Computed values

orthorhombic Y$_{4}$Pt$_{3}$Cu [Pmm2] by r2SCAN → real part of the dielectric function at 633 nm -2.0, dielectric loss factor ε″ at 633 nm wavelength 9.8
rhombohedral SrMo$_{6}$Te$_{8}$ [R-3] by r2SCAN+rVV10 → real part of the dielectric function at 633 nm 18, dielectric loss factor ε″ at 633 nm wavelength 8.4
tetragonal BaCaGa [P4/nmm] by r2SCAN → real part of the dielectric function at 633 nm -1.5, dielectric loss factor ε″ at 633 nm wavelength 16
Mo5SiP2 [Immm] by r2SCAN → real part of the dielectric function at 633 nm 7.1, dielectric loss factor ε″ at 633 nm wavelength 23
orthorhombic Ti$_{6}$FeRu$_{5}$ [Immm] by r2SCAN → real part of the dielectric function at 633 nm 24, dielectric loss factor ε″ at 633 nm wavelength 35
trigonal Sr$_{2}$PdAl$_{6}$ [P-3m1] by r2SCAN → real part of the dielectric function at 633 nm -7.6, dielectric loss factor ε″ at 633 nm wavelength 18
hexagonal Rh$_{2}$Ga [P6$_{3}$/mmc] by r2SCAN → real part of the dielectric function at 633 nm -1.5, dielectric loss factor ε″ at 633 nm wavelength 30
cubic Rh$_{2}$Ge [Fm-3m] by r2SCAN → real part of the dielectric function at 633 nm -7.3, dielectric loss factor ε″ at 633 nm wavelength 9.9
tetragonal Ce$_{2}$CrIrP$_{2}$O$_{2}$ [P-4m2] by r2SCAN → real part of the dielectric function at 633 nm 4.5, dielectric loss factor ε″ at 633 nm wavelength 9.5
orthorhombic SrNi$_{2}$Si$_{2}$ [Cmcm] by r2SCAN → real part of the dielectric function at 633 nm -2.3, dielectric loss factor ε″ at 633 nm wavelength 18
Ca5RhAu4 [P4/mmm] by r2SCAN → real part of the dielectric function at 633 nm -7.3, dielectric loss factor ε″ at 633 nm wavelength 6.8
La2PtTe [R3m] by r2SCAN+rVV10 → real part of the dielectric function at 633 nm 3.1, dielectric loss factor ε″ at 633 nm wavelength 3.9
hexagonal Ti$_{6}$Si$_{2}$S [P-62m] by r2SCAN → real part of the dielectric function at 633 nm -6.3, dielectric loss factor ε″ at 633 nm wavelength 19
tetragonal Ba$_{2}$Cu$_{4}$BiSb$_{3}$ [P-4m2] by r2SCAN → real part of the dielectric function at 633 nm 9.8, dielectric loss factor ε″ at 633 nm wavelength 8.5
monoclinic Ca$_{2}$Pt$_{3}$Ge$_{2}$ [C2/m] by r2SCAN → real part of the dielectric function at 633 nm -3.7, dielectric loss factor ε″ at 633 nm wavelength 12
tetragonal BaNbRuAs$_{2}$ [I-4m2] by r2SCAN → real part of the dielectric function at 633 nm 4.8, dielectric loss factor ε″ at 633 nm wavelength 14
Co2Al [Cmmm] by r2SCAN → real part of the dielectric function at 633 nm -6.6, dielectric loss factor ε″ at 633 nm wavelength 15
BaAu11Ga [C2/m] by r2SCAN → real part of the dielectric function at 633 nm -12, dielectric loss factor ε″ at 633 nm wavelength 13
tetragonal Ti$_{3}$NiGa$_{2}$ [P4/mmm] by r2SCAN → real part of the dielectric function at 633 nm 4.0, dielectric loss factor ε″ at 633 nm wavelength 18
tetragonal SrAgInSn$_{2}$ [I-4m2] by r2SCAN → real part of the dielectric function at 633 nm 8.5, dielectric loss factor ε″ at 633 nm wavelength 30
tetragonal CaHfNi$_{4}$Si$_{4}$ [P4/mmm] by r2SCAN → real part of the dielectric function at 633 nm -2.4, dielectric loss factor ε″ at 633 nm wavelength 10
rhombohedral Co$_{3}$Ni$_{2}$ [R-3m] by r2SCAN → real part of the dielectric function at 633 nm -12, dielectric loss factor ε″ at 633 nm wavelength 22
tetragonal FeNi$_{9}$Ge$_{2}$ [P4/mmm] by r2SCAN → real part of the dielectric function at 633 nm -15, dielectric loss factor ε″ at 633 nm wavelength 30
Y3MgPd2CuAl2 [Amm2] by r2SCAN → real part of the dielectric function at 633 nm -2.5, dielectric loss factor ε″ at 633 nm wavelength 17